With r2SCAN, we obtain for Au3 Pd1 Zn4 [Pmma] a nearest neighbours (Au–Zn) of 2.68 Å and a nearest neighbours (Pd–Zn) of 2.68 Å.

Calculations on TiBi4 [Ibam] with r2SCAN+rVV10 yield a nearest neighbours (Ti–Bi) of 2.91 Å.

With r2SCAN, we obtain for Ir1 Rh1 Y2 [P4/mmm] a nearest neighbours (Y–Ir) of 2.95 Å and a nearest neighbours (Y–Rh) of 2.96 Å.

Calculations on SrLa2MgN [P4/mmm] with r2SCAN+rVV10 yield a nearest neighbours (La–N) of 2.56 Å, a nearest neighbours (Sr–N) of 2.71 Å and a nearest neighbours (Sr–Mg) of 3.62 Å.

Calculations on Ca3LuTi4O12 [Pm] with r2SCAN+U yield a nearest neighbours (Ti–O) of 1.95 Å, a nearest neighbours (Lu–O) of 2.22 Å and a nearest neighbours (Ca–O) of 2.31 Å.

Calculations on Cl4 H2 Ra1 [Fddd] with r2SCAN+rVV10 yield a nearest neighbours (H–Cl) of 1.55 Å and a nearest neighbours (Ra–Cl) of 3.22 Å.

With r2SCAN, we obtain for Ca1 Np2 O8 Zn1 [Cmmm] a nearest neighbours (Np–O) of 1.93 Å, a nearest neighbours (Zn–O) of 2.13 Å and a nearest neighbours (Ca–O) of 2.25 Å.

With r2SCAN+rVV10, we obtain for NaCmI₄ [P-1] a nearest neighbours (Cm–I) of 3.04 Å and a nearest neighbours (Na–I) of 3.18 Å.

With r2SCAN, we obtain for Pt2 V1 Zn1 [P4/mmm] a nearest neighbours (Pt–Zn) of 2.69 Å and a nearest neighbours (V–Pt) of 2.70 Å.

Calculations on Mo1 Nb3 W2 [Imma] with r2SCAN yield a nearest neighbours (Nb–Mo) of 2.78 Å and a nearest neighbours (Nb–W) of 2.79 Å.

Calculations on Rb2TcI2Br4 [C2/m] with r2SCAN+rVV10 yield a nearest neighbours (Tc–Br) of 2.52 Å, a nearest neighbours (Tc–I) of 2.74 Å and a nearest neighbours (Rb–Br) of 3.66 Å.

Calculations on β-lanthanum scandium borate with r2SCAN yield a nearest neighbours (B–O) of 1.37 Å, a nearest neighbours (Sc–O) of 2.06 Å and a nearest neighbours (La–O) of 2.37 Å.